r2SCAN gives SrIr2P2 [P3221] a mean Bader basin volume (Sr) of 17.5 Å³, a mean Bader basin volume (Ir) of 21.4 Å³ and a mean Bader basin volume (P) of 16.4 Å³.
r2SCAN predicts that BiMgVO5 [P2_1/c] has a mean Bader basin volume (Bi) of 20.1 Å³, a mean Bader basin volume (Mg) of 4.8 Å³, a mean Bader basin volume (V) of 7.5 Å³ and a mean Bader basin volume (O) of 15.8 Å³.